Computed values

We ran DFT-r2SCAN on Li segregated at the Σ5 (210)[001] symmetric tilt grain boundary in bcc Mo (solute on the Mo site 0.4 Å away from the interface plane, boundary area of 0.89 nm² per solute atom) (remark: this method missed its lab check) and found that its segregation energy from a substitutional site in bulk Mo (negative if bound) is -0.55 eV.